Formula, Symmetry, Method, E_form [eV atom⁻¹]
K2CuBr2Cl2, "Fmmm, No. 69", r2SCAN+rVV10, -1.48
Sc8GeAs5, "I-4, No. 82", r2SCAN, -1.28
Ta4SnGeC2, "P-6m2, No. 187", r2SCAN, -0.45
YCu3Al2, "P6/mmm, No. 191", r2SCAN, -0.38
Mn2RuAs, "F-43m, No. 216", r2SCAN, -0.13
C6H8N6O4, P-1, r2SCAN+rVV10, -0.30
Cu5Zn2Ge, "I4/mmm, No. 139", r2SCAN, -0.03
CaZnGa2Al, I-4m2, r2SCAN, -0.44
Sr6AgSi2, Immm, r2SCAN, -0.28
NbMnSb, "F-43m, No. 216", r2SCAN, -0.15
KPmIn2I6, "R3, No. 146", r2SCAN+rVV10, -1.15
La8CoRuIr2, P2/m, r2SCAN, -0.40
EuMoO4Br, "P-1, No. 2", r2SCAN, -2.41
SmRu4Sn6, I-42m, r2SCAN, -0.34
BaAg4In2, "I4/mcm, No. 140", r2SCAN, -0.25
TcI3Cl, "C2/m, No. 12", r2SCAN+rVV10, -0.38
Ba2Mg12Si7, "P-6, No. 174", r2SCAN, -0.29
CrPt2, I4/mmm, r2SCAN, -0.41
BaAg6In12, R-3m, r2SCAN, -0.10
Ni2Cu, I4/mmm, r2SCAN, 0.04
CaSe2O5, "Pbca, No. 61", r2SCAN, -1.57
LaRhPtGa2, P4/nmm, r2SCAN, -1.03
CaGd2Po4, P2/m, r2SCAN+rVV10, -1.39
ZrIrIn, Pnma, r2SCAN, -0.71